Simulation summary

Q: What does PBE0-D3(BJ)/SMD//B3LYP-D4 give for the aqueous cleavage of the Zr-O bond of Zr(OH)F2-OZr(OH)3 (a cluster model of ZrO2) by HF2⁻ (3 further explicit waters, etchant at 1 mol/L, a path on which the metal first binds the new group) (remark: this method missed its lab check; includes the metal's uptake of water; the metal may hold too few waters; forms with a further bridge, which can be much lower, were left out)?
A: The Gibbs free energy of the product complex relative to the separated reactants at 25 °C is -122.5 kJ mol⁻¹.

Q: What does r2SCAN-D4/SMD//B3LYP-D4 give for the aqueous-phase reaction of OH⁻ with Ge(GeH3)(OH)2-GeH3 (Ge cluster model) that breaks the Ge-Ge bond (1 M etchant, no further explicit water, associative path) (remark: this method missed its lab check; with so few waters the separated reactants lie too high, so the etchant seems too reactive)?
A: The Gibbs free energy of the product complex relative to the separated reactants at 25 °C is -36.6 kJ mol⁻¹.

Task: estimate the PBE0-D3(BJ)/SMD//B3LYP-D4 result for HF-mediated Si–O bond scission in the SiO2 model cluster Si(OH)2F-OSiH3 in water (6 added explicit waters, c(etchant) = 1 mol/L, along the associative path) (remark: this method missed its lab check).
Answer: Gibbs free energy of the product complex relative to the separated reactants at 25 °C 15.2 kJ mol⁻¹

Task: estimate the DLPNO-CCSD(T)/CBS//B3LYP-D4 plus ωB97M-V/SMD solvation result for Si-Si bond cleavage in SiH(SiH3)2-SiH3 (a cluster model of silicon) by OH⁻ in aqueous solution (2 added explicit waters, c(etchant) = 1 mol/L, along the associative path) (remark: this method missed its lab check).
Answer: Gibbs free energy of the product complex relative to the separated reactants at 25 °C -58.7 kJ mol⁻¹

Task: estimate the LC-ωPBE-D3(BJ)/SMD//B3LYP-D4 result for Ta-O bond breaking by H2PO4⁻(aq) in Ta2O5 modeled as a TaO(OH)2-OTaO(OH)2 cluster (3 added explicit waters, c(etchant) = 1 mol/L, via initial addition of the new group to the metal) (remark: this method missed its lab check; includes the metal's uptake of water; the metal may hold too few waters; forms with a further bridge, which can be much lower, were left out).
Answer: Gibbs free energy of the product complex relative to the separated reactants at 25 °C -88.1 kJ mol⁻¹

Q: What does LC-ωPBE-D3(BJ)/SMD//B3LYP-D4 give for the aqueous cleavage of the Si-N bond of Si(NH2)2(OH)-NH2 (a cluster model of silicon nitride) by OH⁻ with N(CH3)4⁺ (3 further explicit waters, etchant at 1 mol/L, its parts already together, associative path) (remark: this method missed its lab check)?
A: The Gibbs free energy of the product complex relative to the separated reactants at 25 °C is -44.1 kJ mol⁻¹.

Q: What does ωB97M-V/C-PCM//B3LYP-D4 give for Si-Ge oxidation in SiH2(OH)-GeH3 (cluster model for SiGe) by peroxyethanoic acid with added HF, aqueous (3 extra explicit H2O, preassociated etchant at 1 mol/L, multistep oxidation) (remark: this method missed its lab check)?
A: The Gibbs free energy of the product complex relative to the separated reactants at 25 °C is -443.3 kJ mol⁻¹.

Task: estimate the ωB97M-V/SMD//B3LYP-D4 result for the aqueous cleavage of the Si-Sb bond of Si(OH)3-SbH2 (a cluster model of antimony-doped silicon) by HF (3 added explicit waters, c(etchant) = 1 mol/L, along the associative path) (remark: this method missed its lab check).
Answer: Gibbs free energy of the product complex relative to the separated reactants at 25 °C -92.4 kJ mol⁻¹